First-principles data

1. CuLi$_{5}$O$_{2}$S [P4/mmm], neutral lithium on the copper site (Li$_{\mathrm{Cu}}$), relative to the pure elements, supercell of 36 atoms: AM05 (remark: doubtful: it includes the strain energy of another functional's geometry) E$_{f}$ -1.71 eV
2. In, thin (111)-oriented layer, ≈8-Å-thick layer: GGA-PBE cell parameter a 5.391 Å, ⟨d$_{NN}$⟩ 3.168 Å, height difference Δz between the highest and lowest atoms 6.341 Å
3. In2GaAlN4 [Cm]: HSE06@PBE calculated VBM–CBM gap 1.74 eV
4. OsPtLi$_{2}$O$_{6}$ [R$\bar{3}$], neutral platinum-site vacancy (V$_{\mathrm{Pt}}$), relative to the pure elements, supercell of 40 atoms: GGA-PBEsol (remark: doubtful: it includes the strain energy of another functional's geometry) E$_{f}$ 0.87 eV
5. ordered Cd$_{0.5}$Zn$_{0.5}$S (11$\bar{2}$0) surface [R3m], 6.0 Å thin film: PBE+D3(BJ) (remark: doubtful: it includes the strain energy of another functional's geometry) γ$_{surf}$ 0.57 J m-2
6. TiBi$_{2}$NiS$_{6}$ [R3], mercury dopant on a bismuth site (Hg$_{\mathrm{Bi}}$) (site 2 of 2), 1 of 8 replaced: GGA-PBEsol (remark: not the ground state) net spin magnetic moment per cell 6.952 μ_B, highest spin moment of any atom 1.043 μ_B
7. AlGaNP [P3m1]: r²SCAN cell parameter a 3.490 Å, unit-cell parameter c 11.59 Å, density ρ 3.849 g cm⁻³, ⟨d$_{NN}$⟩ 2.046 Å, shortest nearest-neighbor distance 1.891 Å
8. B$_{2}$TaNbO$_{8}$ [I$\bar{4}$m2], neutral tantalum on the niobium site (Ta$_{\mathrm{Nb}}$), 48 atoms per supercell: GGA-PBE average outward breathing displacement of the defect's nearest neighbours 0.000 Å, displacement d$_{max}$ of the most displaced host atom 0.002 Å
9. Hf$_{2}$MgO$_{5}$ (001) surface [Cmcm], 10.5 Å thin film: GGA-PBE calculated VBM–CBM gap 3.48 eV
10. Zn$_{3}$Cd$_{2}$S$_{4}$Te [R3m]: PET-OMat-S (machine-learned potential) heat of formation -0.61 eV/atom
11. ordered Cd$_{0.2}$Zn$_{0.8}$S (11$\bar{2}$0) surface [R3m], 7.7 Å thin film: PET-OMAD-S+D3(BJ) (machine-learned potential) γ$_{surf}$ 0.69 J m-2
12. InAl2As3 [I-4m2], (100) surface, 4.1 Å film: GGA-PBEsol ⟨d$_{NN}$⟩ 2.438 Å, z$_{max}$ − z$_{min}$ of the slab's atomic positions 3.074 Å, shortest nearest-neighbor distance 2.392 Å
13. alpha-Co (10$\bar{1}$0) surface [P6$_{3}$/mmc], 6.4 Å thin film: GGA-PBEsol calculated VBM–CBM gap 0.00 eV; vs experimental value: bulk Co (P63/mmc): band gap 0 eV (a metal, no gap)
14. columbite TiO$_{2}$, neutral titanium-site vacancy (V$_{\mathrm{Ti}}$), 24 atoms per supercell: r²SCAN average outward breathing displacement of the defect's nearest neighbours 0.149 Å, displacement d$_{max}$ of the most displaced host atom 0.333 Å
15. SnCdP$_{2}$ (11$\bar{2}$0) surface [R3m], 8.5 Å thin film: PBEsol+D3(BJ) calculated min. direct gap 0.540 eV; vs experimental value: bulk SnCdP2 (I-42d): band gap 1.2 eV
16. CuLaOSe (100) surface [P4/nmm], 8.0 Å thin film: vdW-DF-C09 calculated VBM–CBM gap 1.52 eV; vs experimental value: bulk CuLaOSe (tetragonal, P4/nmm): band gap 2.82 eV (direct)
17. MgTiO3, N substituting for O in a sheet, 1 in 18: HSE (remark: doubtful) ionization potential (IP) 5.48 eV
18. Zn$_{3}$Hg$_{3}$Se$_{3}$Te$_{2}$S [P31m], gallium dopant on a zinc site (Ga$_{\mathrm{Zn}}$), 1 of 9 replaced: optB88-vdW (remark: doubtful: it includes the strain energy of another functional's geometry) energy of substitution 0.71 eV
19. AlGaPSb (11$\bar{2}$0) surface [R3m], 6.3 Å thin film: GGA-PBEsol γ$_{surf}$ 0.64 J m-2
20. TiBrCl [P4/nmm]: PET-OMat-S+D3(BJ) (machine-learned potential) minimum optical phonon frequency ω$_{min}$ at the Γ point (imaginary modes negative) 35.18 cm^-1
21. AlIn$_{2}$Sb$_{3}$ (100) surface [I$\bar{4}$m2], 9.2 Å thin film: PBEsol+D3(BJ) electron affinity χ 3.82 eV
22. rutile GeO$_{2}$ (100) surface [P4$_{2}$/mnm], 4.4 Å thin film: MACE-MPA-0 (machine-learned potential) γ$_{surf}$ 0.84 J m-2
23. ordered PbS$_{0.5}$Se$_{0.5}$ [P4/mmm], neutral selenium on the lead site (Se$_{\mathrm{Pb}}$) (next to 2 S and 4 Se), 32 atoms per supercell: GGA-PBE (remark: doubtful: the moment doesn't fit the electron count, so bands are partly filled on this k-mesh) net spin magnetic moment per cell 0.667 μ_B, highest spin moment of any atom 0.288 μ_B
24. ordered Pt$_{2}$Ge$_{0.5}$Si$_{0.5}$ [C2/m]: GGA-PBEsol cell parameter a 7.276 Å, b lattice parameter 3.938 Å, unit-cell parameter c 7.276 Å